Computed values

SCAN+rVV10 run on HfPbO4 in I41md (remark: doubtful: the cell and its end members may not have kept one structure) finished: PbO2–HfO2 mixing energy (P42/mnm endmembers as reference) = 36.77 meV/atom